Calculated properties

crystal; symmetry; theory; result
Ba₂Zn(PO₄)₂; P-3m1, trigonal; r²SCAN; "mass per unit volume 4.31 g/cm^3; E_hull (compound itself excluded from the hull) 112 meV/atom; cohesive energy Ec 5.41 eV/atom"
YZr₂₆O₅₄; Fm-3m, cubic; r²SCAN; "mass per unit volume 6.17 g/cm^3; E_hull (compound itself excluded from the hull) 67 meV/atom; cohesive energy Ec 7.41 eV/atom; DOS at the Fermi level 0.13 per eV per atom"
PtSO4; C2/c; r²SCAN; "mass per unit volume 5.60 g/cm^3; E_hull (compound itself excluded from the hull) 25 meV/atom; cohesive energy Ec 4.26 eV/atom"
Mn31MoN32; I4/mmm; r²SCAN; "mass per unit volume 6.32 g/cm^3; E_hull (compound itself excluded from the hull) 21 meV/atom; cohesive energy Ec 4.62 eV/atom; DOS at the Fermi level 0.31 per eV per atom"
Hf2Zr2Co2In5; P2/m; r²SCAN; "mass per unit volume 9.27 g/cm^3; E_hull (compound itself excluded from the hull) 23 meV/atom; cohesive energy Ec 4.50 eV/atom; DOS at the Fermi level 0.31 per eV per atom"
ThZn11; I41/amd; r²SCAN; "mass per unit volume 8.46 g/cm^3; E_hull (compound itself excluded from the hull) -7 meV/atom; cohesive energy Ec 2.05 eV/atom; DOS at the Fermi level 0.31 per eV per atom"
Sc₂Al; P6₃/mmc, hexagonal; r2SCAN+rVV10; "mass per unit volume 3.06 g/cm^3; E_hull (compound itself excluded from the hull) -20 meV/atom; cohesive energy Ec 4.43 eV/atom; DOS at the Fermi level 0.90 per eV per atom"
CdInAsS; R3m, rhombohedral; r2SCAN+rVV10; "mass per unit volume 5.20 g/cm^3; E_hull (compound itself excluded from the hull) 20 meV/atom; cohesive energy Ec 3.07 eV/atom"